First-principles data

Formula	Symmetry	Case	Theory	Remark	Result
a-Ga-Zn-O (cation ratio Ga:Zn = 1:1)	-	O atom (bonded to 2 Ga and 1 Zn at 1.87 to 2.01 Å), defect-free, quenched sample 8	r2SCAN with semicore states	such values missed their lab check; a learned potential made the glass	¹⁷O QCC (C_Q) -3.04 MHz
one F atom on free-standing graphene with a divacancy whose 4 rim atoms each carry one H	-	at the transition state for passing through	HSE06-D3(BJ) on r2SCAN+rVV10 geometries	the highest hop lies on one face, not in the crossing	total spin magnetic moment 1 μ_B
amorphous-phase SiO2, θ(F) = 4.1 nm⁻²	-	ligand transfer F* + HBr → Br* + HF, which hands Br to a top Si atom (originally bonded to 3 O and 1 F), 1.45 nm² cell	r2SCAN+rVV10	not checked against measurements; one patch of a glass that a learned potential made; the surface is metastable, as it has a lower form	adsorption energy of the reactant in the initial state, negative when bound -0.34 eV; overall reaction energy, separated reactants to separated products 0.66 eV; energy of reaction from the isolated reactants to the adsorbed products, without desorption 0.44 eV; product desorption energy 0.22 eV
amorphous mixed oxide of indium, gallium and zinc in the atomic proportions 5:1:3	-	H atom (neighbours Zn at 1.66 Å (which has 4 O), In at 2.07 Å (5 O); nearest O at 2.56 and 2.56 Å) at an O vacancy holding one H (charge -1; as H on metal; the missing O was bonded to 3 In and 1 Zn; nearest metals In at 1.6 Å, In at 2.0 Å, Zn at 2.1 Å, In at 2.7 Å and In at 3.4 Å)	LAK on r2SCAN geometries	such values missed their lab check, which had only other elements; a learned potential made the glass; it may ionize in a larger cell; metals trap two of the electrons, and in HSE06 such forms are almost never as stable as charge +1	C_Q(²H) 0.060 MHz; η_Q 0.13
gaseous MeOCH2CH2OMe	-	name: 1,2-dimethoxyethane	binary-encounter-Bethe (BEB) theory on G0W0 levels//ωB97X-D3(BJ)	this method missed its lab check	maximum total electron-impact ionization cross section 15.0 Å²
gaseous GaMe2(OSiH3)	-	name: dimethyl(siloxo)gallium	binary-encounter-Bethe (BEB) theory on G0W0 levels//ωB97X-D3(BJ)	not checked against measurements	incident electron energy at maximum ionization cross section 74 eV
a-In-Zn-O (cation ratio In:Zn = 1:1)	-	O atom (bonded to 3 In and 1 Zn; to 2 In and 2 Zn without the defect; 2.01 Å from the defect) at an O vacancy with one H 4.1 Å away (charge -1; as H on metal; the missing O was bonded to 2 In and 2 Zn; the metals nearest to the vacant site are Zn at 1.6 Å, In at 1.8 Å, In at 2.5 Å, In at 3.1 Å and Zn at 3.3 Å)	r2SCAN	such values missed their lab check; a learned potential made the glass; metals trap two of the electrons, and in HSE06 such forms are almost never as stable as charge +1	¹⁷O QCC (C_Q) -0.89 MHz; η_Q 0.37
ferroelectric LiNbO3	R3c	Ar in an interstitial position	r2SCAN	the guest may have taken a host atom's site	Bader charge of the Ar atom in charge state +4 0.00 e; Bader charge of the Ar atom in charge state +3 -0.01 e; Bader charge of the Ar atom in charge state +2 -0.02 e; Bader charge of the Ar atom in charge state 0 -0.04 e
amorphous Ga2O3	-	O atom (bonded to 3 Ga; 3.86 Å from the defect) at interstitial H (charge +1; as a hydroxyl; nearest metals Ga at 2.4 Å, Ga at 2.7 Å, Ga at 3.1 Å, Ga at 3.3 Å and Ga at 3.3 Å)	LAK on r2SCAN geometries	such values missed their lab check; a learned potential made the glass	¹⁷O QCC (C_Q) 5.58 MHz
surface reaction SiH3N(CH3)2(a) → N(CH3)2(a) + SiH3(a) on Si-terminated TaSi2(10-12) with Br preadsorbed at 7.9 atoms nm⁻²	-	1.53 nm² cell	harmonic transition-state theory on optB88-vdW//rev-vdW-DF2	the same calculation in rev-vdW-DF2 missed its lab check on clean surfaces' barriers; the layer has a lower arrangement that the search missed; the saddle has no imaginary mode on a rigid slab; the surface itself rearranges; the layer rearranges into a higher form than its reference, and a lower one may exist; may include a further rebuilding of the surface; a lower path, on which other bonds change too, may exist; may be too fast, as any rise to the separated fragments isn't counted	log10 γ (reaction probability per gas-phase collision with the surface, no blocking by the layer, 300 °C) -36.8
β-Si3N4(0001) with NH2 and NH coverages of 6.0 and 6.0 nm⁻²	-	etch step (*N)Si(OH)3 + H2O(g) → *NH + Si(OH)4(g) (H2O breaking the last Si-N back bond, with a neighbouring group of the surface as the proton's relay; once the site has reacted with 2 H2O), 1.50 nm² cell	transition-state theory on rev-vdW-DF2//r2SCAN+rVV10	r2SCAN+rVV10 missed its lab check on barriers; a lower path may exist	base-10 logarithm of the reaction rate in s⁻¹ per unoccupied site, starting from the gaseous reactant at 1 Torr and 25 °C -14.3; base-10 logarithm of the reaction rate in s⁻¹ per unoccupied site, starting from the gaseous reactant at 1 Torr and 250 °C -6.1; base-10 logarithm of the reaction rate in s⁻¹ per unoccupied site, starting from the gaseous reactant at 1 Torr and 600 °C -1.5; log10 of the rate constant in s⁻¹ for reaction from the adsorbed state at 25 °C -12.8; log10 of the rate constant in s⁻¹ for reaction from the adsorbed state at 250 °C -0.6; log10 of the rate constant in s⁻¹ for reaction from the adsorbed state at 600 °C 6.0
Si–N hydrolysis at SiF2-NH in cyclic SiF2NH(SiH2NH)2 (silicon nitride cluster model, aq, H3PO4-assisted)	-	3 further explicit waters, etchant at 1 mol/L, associative path	ωB97M-V/SMD//B3LYP-D4	this method missed its lab check; the vibrations don't confirm a saddle	free energy of the Si–O bond-forming transition state TS1 relative to the isolated reactants at 25 °C 43.7 kJ/mol
cubic NiSi2	Fm-3m	one added atom of zinc, having taken the site of one Si, which it pushed off	r2SCAN	-	net Bader charge of zinc 0.24 e; μ(Zn) 0 μ_B; relaxation volume 16.2 Å³; closest Zn-Ni contact 2.25 Å; closest Zn-Si contact 2.28 Å
initially bare amorphous HfO2, then modified (O replaced by 2 F: 10.0 per nm²)	-	recoil ejection of HfF from the surface, kick along the outward normal to the group HfF as a whole with ligands that it shared with its neighbours, which has 5 Hf-O, 2 Hf-F and 1 F-Hf bonds to the surface and whose Hf lies 3.97 Å below the highest atom, 1.19 nm² cell at 0 K	r2SCAN molecular dynamics	not checked against measurements; may be off, as the trajectory didn't conserve energy well; a learned potential made the glass	estimated outward translational kinetic energy of emitted HfF2O far from the surface, given a recoil of 21.07 eV 0.07 eV
(110) face of silicon whose topmost atoms each carry a single hydrogen atom	-	O atom (in CH3O2; bonded to H and C) of reacted HCOOH (turned into CH3O2 (with H from the slab, on Si)), coverage 0.80 per nm²	r2SCAN ΔSCF on r2SCAN+rVV10 geometries	other products may be lower	binding energy E_b of the oxygen 1s level with respect to the vacuum level of the surface without adsorbates (calibrated to one measured line) 537.79 eV
clean (110) surface of InP	-	C atom (in C2H6N; bonded to 3 H and N; one of 2 alike) of reacted Sn(NMe2)4 (split into C6H18N3Sn (on In) and C2H6N (on P)), coverage 0.68 per nm²	PBEsol ΔSCF on r2SCAN+rVV10 geometries	its lab check passed, but had no case like this; other products may be lower	binding energy E_b of the carbon 1s level with respect to the vacuum level of the surface without adsorbates (calibrated to one measured line) 290.37 eV
amorphous Zr2Al2O7	-	reaction Zr-O + HCl → Zr-Cl + H-O of one molecule with one Zr-O bond, at one 2.32 Å bond picked as typical, with the attacked Zr bonded to 8 O, and the leaving O to 2 Al and 2 Zr at angles of 95°, 97° and 107° to the bond, in the product	r2SCAN+rVV10	a learned potential made the glass; other bonds change too; the molecule falls apart with no barrier; the attacked bond doesn't fully break	QTAIM charge of the attacked Zr center 2.65 e; net Bader charge on the departing O -1.44 e; net Bader charge on the reacting molecule's Cl -0.74 e; partial charge (Bader) on the transferred H 0.64 e
the aqueous cleavage of the Ge-Ge bond of Ge(OH)2-Ge on an edge of a ten-atom cage cut from germanium and capped with H, as on a (100) face (a cluster model of germanium) by water	-	3 further explicit waters, in pure water, direct path with no adduct	ωB97M-V/SMD//B3LYP-D4	this method missed its lab check; the change with temperature is unreliable; rough, as its top isn't a saddle; ωB97M-V's barriers for Ge and SiGe are far above those from measured etch rates	largest free energy barrier at 80 °C measured from the reactants or any preceding minimum 139.2 kJ/mol; log10 of the pseudo-first-order Eyring rate constant per bond in s⁻¹ at 80 °C in pure water -7.7; largest free energy barrier at 160 °C measured from the reactants or any preceding minimum 153.3 kJ/mol; log10 of the pseudo-first-order Eyring rate constant per bond in s⁻¹ at 160 °C in pure water -5.5
SiH3CH2CHCH2 adsorbed on Co/Si-terminated CoSi2(110)	-	-	r2SCAN+rVV10//rev-vdW-DF2	the same calculation in rev-vdW-DF2 missed its lab check	adsorption energy E_ads (negative = bound) -1.53 eV; formation energy relative to CH4(g), SiH4(g) and H2(g) 1.87 eV
amorphous mixed oxide of indium, gallium and zinc in the atomic proportions 1:4:1	-	Ga atom (neighbours O at 1.82, 1.86 and 1.95 Å; nearest metal Zn at 2.62 Å; 3.17 Å from the defect) with the most spin in its sphere at an O vacancy holding one H (charge 0; as H on metal; the missing O was bonded to 1 In, 1 Ga and 1 Zn; nearest metals Zn at 2.3 Å, Ga at 2.4 Å, In at 2.6 Å, Ga at 2.9 Å and Zn at 3.1 Å)	r2SCAN	not checked against measurements; a learned potential made the glass; this method's Ga and In couplings were 30 to 70% too small in two measured radicals; the isotropic part lacks core polarization; this form is never the stable one in HSE06	isotropic component of the ⁶⁹Ga hyperfine coupling tensor 2318 MHz; principal value of A(⁶⁹Ga) with the smallest magnitude 2252 MHz; intermediate-magnitude ⁶⁹Ga A-tensor principal component 2259 MHz; principal ⁶⁹Ga HFCC (largest in magnitude) 2443 MHz
hexagonal NbSi2	P6222	Cu substitutional on Si, rich limits set by the pure elements or spontaneous vacancies, ignoring other compounds	optB86b-vdW on r2SCAN geometries	not checked against measurements	heat of solution of bulk copper at the Nb-rich limit 0.31 eV; heat of solution of bulk copper at the Si-rich limit 1.11 eV
ferroelectric orthorhombic (Pca2_1) ZrO2 with 3.12% uncompensated oxygen vacancies (per O site)	-	clamped to the polar phase's (001) plane at -2% biaxial strain, in its own lowest orientation, Zr32O62 cell	r2SCAN+rVV10	-	mean Bader net atomic charge on zirconium 2.61 e; mean Bader net atomic charge on oxygen -1.35 e
Al(N(CH3)2)2* + ZrCl4* → Al(N(CH3)2)2Cl* + ZrCl3* at the Al-terminated D0_23-type ZrAl3(110) surface	-	-	harmonic transition-state theory on optB88-vdW//rev-vdW-DF2	the same calculation in rev-vdW-DF2 missed its lab check on barriers	log10(k_f/s⁻¹) at 200 °C, per site at unit coverages 4.6; log10(k_f/s⁻¹) at 300 °C, per site at unit coverages 5.9; log10(k_f/s⁻¹) at 400 °C, per site at unit coverages 6.7; lg(k_rev/s⁻¹) at 300 °C, site-normalised, unit coverages 9.1
splitting of surface-bound SiI2OCH(CH3)2 into surface-bound SiIOCH(CH3)2 and one iodine adatom on the silicon/titanium-terminated (131) face of C54 TiSi2 (a-axis shortest, c-axis longest)	-	-	harmonic transition-state theory on RPBE//rev-vdW-DF2	-	lg(k_fwd/s⁻¹) at 200 °C 12.2; lg(k_fwd/s⁻¹) at 300 °C 12.3; lg(k_fwd/s⁻¹) at 400 °C 12.3; lg(k_rev/s⁻¹) at 300 °C, site-normalised, unit coverages 1.7
a single Zn adatom at an A step (with a square microfacet) of Cu(111)	-	-	transition-state theory on RPBE with r2SCAN+rVV10's prefactor	the same calculation in r2SCAN+rVV10 missed its lab check on barriers; only a scale, as the barrier is under 3 kT	single-path rate of terrace migration by hopping at 25 °C 3e+11 s⁻¹; single-path rate of terrace migration by hopping at 100 °C 4.2e+11 s⁻¹; single-path rate of terrace migration by hopping at 250 °C 6.1e+11 s⁻¹; single-path rate of terrace migration by hopping at 400 °C 7.5e+11 s⁻¹
alpha-Al2O3	R-3c	complex formed by H in an interstitial position and a Zr substitutional on Al, charge +1, spin 1/2, about C1 symmetry, nucleus: O with 4 Al at 1.88 to 2.00 Å and 1 H at 2.12 Å, 2.12 Å from the atom with the most spin	HSE06	this charge is never the stable one	Fermi contact hyperfine coupling a_iso of ¹⁷O -18.1 MHz; ¹⁷O anisotropic hfi parameter (A∥ − a)/2 -6.17 MHz; eQV_zz/h at the ¹⁷O nucleus 2.23 MHz; quadrupolar asymmetry parameter η_Q 0.49; spin-up minus spin-down electron count in the atom's Voronoi cell 0.033 electrons; s-orbital spin population in the atom's PAW sphere 0.002 electrons
orthorhombic MgO2Zn	Pmc21	Cd substitutional on Zn, an ordered alloy	HSE06	-	only stable charge state q 0.00 e
Ru(0001) with 1 ML of H in fcc sites	-	N atom (bonded to 2 C and Si; N-C 1.48 Å, N-Si 1.77 Å) of intact adsorbed SiH2(NEt2)2, coverage 0.63 per nm²	PBEsol ΔSCF on r2SCAN+rVV10 geometries	its lab check passed, but had no case like this; at best metastable, as a reacted form is lower	N 1s BE (vs. E_F, one-point calibration to experiment) 398.30 eV
rock-salt MgO	-	complex formed by a Sc substitutional on Mg and a B substitutional on Mg, charge -1, spin 1/2, about Cs symmetry, nucleus: Sc with 6 O at 2.05 to 2.41 Å and 1 B at 2.38 Å, part of the defect, 2.38 Å from the atom with the most spin	HSE06	-	spin-up minus spin-down electron count in the atom's Voronoi cell 0.127 electrons; s-orbital spin population in the atom's PAW sphere 0.002 electrons; atomic p spin population ρ_p (PAW sphere) 0.005 electrons; integrated d spin density inside the atomic PAW sphere 0.122 electrons
orthorhombic CMo2	Pbcn	Fe in an interstitial position	r2SCAN	not checked against measurements	solution energy of Fe relative to bulk Fe 4.00 eV
Pb-doped CaTiO3 perovskite (2 Pb replacing Ca per 8 f.u.)	-	one quasi-random cell, stress-free, space group P42mc, pseudocubic axes a ≤ b ≤ c	PBEsol	not checked against measurements	unit cell parameter a 3.826 Å; unit-cell edge length b 3.826 Å; unit cell parameter c 3.901 Å; V/f.u. 57.11 Å³
AlAs(110) (clean surface)	-	reaction As4(g) → As4* (adsorption of a growth species), 1.36 nm² cell	rev-vdW-DF2//r2SCAN+rVV10	not checked against measurements	adsorption energy (negative if bound) -0.81 eV